Computed values

[r2SCAN meta-GGA] TiW7 (space group Im-3m, cubic): nearest neighbours (Ti–W) = 2.74 Å, nearest neighbours (W–W) = 2.74 Å
[r2SCAN meta-GGA] Ba2Fe2OSe2F2 (space group I4/mmm, tetragonal): nearest neighbours (Fe–O) = 2.09 Å, nearest neighbours (Ba–F) = 2.62 Å, nearest neighbours (Fe–Se) = 2.72 Å
[r2SCAN+U] GeV3O9 (space group Cc, monoclinic): nearest neighbours (V–O) = 1.68 Å, nearest neighbours (Ge–O) = 1.86 Å
[r2SCAN+U] Ba2Mn(PO4)2 (space group P21/c, monoclinic): nearest neighbours (P–O) = 1.52 Å, nearest neighbours (Mn–O) = 2.13 Å, nearest neighbours (Ba–O) = 2.68 Å